| Formula | Space group | Case | Functional | Isotropic ¹³C hyperfine coupling a [MHz] | Axial ¹³C hyperfine coupling b (A∥ = a + 2b) [MHz] | Net spin on the atom (in its Voronoi cell) [electrons] |
|---|---|---|---|---|---|---|
| C | Fd-3m | Hf on C's site, charge +1, spin 1/2, about Cs symmetry, nucleus: C with 3 C at 1.46 to 1.53 Å and 1 Hf at 1.89 Å, with the most spin, mean of 2 alike | DD-PBE0 on HSE06 geometries | 31.7 | 31.9 | 0.249 |
| 4H-SiC | - | magnesium-on-silicon substitution adjacent to a magnesium-on-silicon substitution, 4H polytype, charge +1, spin 5/2, on the hexagonal site of Si and the quasi-cubic site of Si, about Cs symmetry, nucleus: C with 4 Si at 1.88 to 1.89 Å, 5.58 Å from the atom with the most spin, mean of 2 alike | DD-PBE0 on HSE06 geometries | 2.65 | 2.01 | 0.106 |